Compound & System & Functional & Remark & ⁶⁷Zn C_Q [MHz] \\
\hline
a-InGaZnO4 obtained at a quenching rate of 270 K ps⁻¹ & Zn atom (bonded to 4 O; 2.56 Å from the defect) at interstitial H (charge -1; as H on metal; nearest metals Ga at 1.7 Å, Zn at 1.8 Å, Zn at 2.6 Å, In at 3.0 Å and Ga at 3.1 Å) & HSE06 on r2SCAN geometries & such values missed their lab check; a learned potential made the glass; usually not the lowest form at this charge & 15.8 \\